When an O atom (bonded to 2 Ga and 1 Zn; 3.42 Å from the defect) at interstitial H (charge +1; as a hydroxyl; nearest metals Zn at 2.3 Å, Zn at 2.4 Å, Zn at 2.8 Å, Zn at 2.9 Å and In at 2.9 Å) in non-crystalline In–Ga–Zn oxide with [In]:[Ga]:[Zn] = 1:3:6 is calculated with LAK on r2SCAN geometries (remark: such values missed their lab check; a learned potential made the glass), the ¹⁷O NMR quadrupolar coupling parameter C_Q is 5.37 MHz. When an O atom (bonded to 3 In and 1 Zn; 2.94 Å from the defect) at an O vacancy holding one H (charge -1; as H on metal; the missing O was bonded to 2 In and 2 Zn; nearest metals Zn at 1.9 Å, In at 2.2 Å, In at 2.3 Å, Zn at 2.3 Å and Zn at 3.0 Å) in non-crystalline In–Ga–Zn oxide with [In]:[Ga]:[Zn] = 3:1:1 is calculated with HSE06 on r2SCAN geometries (remark: such values missed their lab check; a learned potential made the glass; it may ionize in a larger cell; metals trap two of the electrons, and in HSE06 such forms are almost never as stable as charge +1), the ¹⁷O NMR quadrupolar coupling parameter C_Q is -2.47 MHz.